Calculated properties

Task: estimate the HSE06 ΔSCF on r²SCAN+rVV10 geometries result for a surface Si atom (bonded to 3 N, and to F of the adsorbate; 0.2 Å below the adsorbate-free surface's top heavy atom; Si-N 1.72 to 1.78 Å, Si-adsorbate F 1.56 Å) beside reacted SF6 (split into F2S (on N) and 4 × F (on Si)) on clean β-Si<sub>3</sub>N<sub>4</sub>(0001) surface (surface concentration Γ = 0.67 nm⁻²) (remark: its lab check passed, but had no case like this; the surface is metastable, as it has a lower form; other products may be lower).
Answer: E<sub>B</sub>(Si 2p3/2) (adsorbate-free surface E<sub>vac</sub> = 0, calibrated to one experimental line) 108.15 eV and binding energy offset of the silicon 2p3/2 photoemission peak from the substrate's own peak 1.34 eV

Task: estimate the r²SCAN ΔSCF on r²SCAN+rVV10 geometries result for a surface Si atom (bonded to 3 Si, and to N of the adsorbate; 0.4 Å below the adsorbate-free surface's top heavy atom) beside reacted SiH2(NHtBu)2 (split into C8H21N2Si (on Si) and H (on Si)) on pristine p(2×2)-reconstructed Si(100) with buckled dimers (surface concentration Γ = 0.42 nm⁻²) (remark: its lab check passed, but had no case like this; other products may be lower).
Answer: E<sub>B</sub>(Si 2p3/2) (adsorbate-free surface E<sub>vac</sub> = 0, calibrated to one experimental line) 104.98 eV, binding energy offset of the silicon 2p3/2 photoemission peak from the substrate's own peak 0.73 eV, initial-state contribution to the Si 2p3/2 core-level shift relative to the substrate peak 0.61 eV and final-state contribution to the Si 2p3/2 core-level shift relative to the substrate peak 0.12 eV

Task: estimate the r²SCAN ΔSCF on r²SCAN+rVV10 geometries result for a surface Si atom (bonded to O, Si and Ge, and to O of the adsorbate; 1.3 Å below the adsorbate-free surface's top heavy atom) beside reacted N2O (split into N2 (with no bond to the surface) and O (on Si)) on (OH + H)/Si<sub>0.5</sub>Ge<sub>0.5</sub>(100) (Si–OH and Ge–H on each dimer, alternate sides of the row) (surface concentration Γ = 0.82 nm⁻²) (remark: one random arrangement of the alloy; other products may be lower).
Answer: E<sub>B</sub>(Si 2p3/2) (adsorbate-free surface E<sub>vac</sub> = 0, calibrated to one experimental line) 105.27 eV, binding energy offset of the silicon 2p3/2 photoemission peak from the substrate's own peak 1.64 eV, initial-state contribution to the Si 2p3/2 core-level shift relative to the substrate peak 0.79 eV and final-state contribution to the Si 2p3/2 core-level shift relative to the substrate peak 0.85 eV

Q: What does r²SCAN ΔSCF on r²SCAN+rVV10 geometries give for a Si atom (bonded to 2 Cl, and to O of the surface) of intact adsorbed SiCl2 on a-HfO<sub>2</sub> functionalized with OH at 6.7 groups/nm² (surface concentration Γ = 0.84 nm⁻²) (remark: its lab check passed, but had no case like this; one small patch, and a learned potential made the glass; a bond of the surface opens)?
A: The E<sub>B</sub>(Si 2p3/2) (adsorbate-free surface E<sub>vac</sub> = 0, calibrated to one experimental line) is 105.30 eV.

Task: estimate the RPBE ΔSCF on r²SCAN+rVV10 geometries result for a surface Si atom (bonded to 2 Si and 4 Ti, and to O of the adsorbate; 0.1 Å below the adsorbate-free surface's top heavy atom) beside reacted SO2 (split into 2 × O (on Si and Ti) and S (on Si and Ti)) on clean C54 TiSi<sub>2</sub>(001) surface (surface concentration Γ = 0.64 nm⁻²) (remark: its lab check passed, but had no case like this; the thin slab distorts; the surface is metastable, as it has a lower form; other products may be lower).
Answer: Si 2p3/2 core-level binding energy relative to E<sub>F</sub> (calibrated against one experimental peak) 99.91 eV and binding energy offset of the silicon 2p3/2 photoemission peak from the substrate's own peak 0.83 eV

Q: What does HSE06 ΔSCF on r²SCAN+rVV10 geometries give for a surface Si atom (bonded to 3 O, and to O of the adsorbate; 1.5 Å below the adsorbate-free surface's top heavy atom) beside reacted atomic O (turned into H2NO (with NH2 from the slab, on Si)) on NH<sub>2</sub>-functionalized α-cristobalite SiO<sub>2</sub>(101) (4.9 groups/nm²) (surface concentration Γ = 0.61 nm⁻²) (remark: its lab check passed, but had no case like this; one of several forms of this termination; the surface is metastable, as it has a lower form; other products may be lower)?
A: The E<sub>B</sub>(Si 2p3/2) (adsorbate-free surface E<sub>vac</sub> = 0, calibrated to one experimental line) is 107.06 eV and the binding energy offset of the silicon 2p3/2 photoemission peak from the substrate's own peak is 0.03 eV.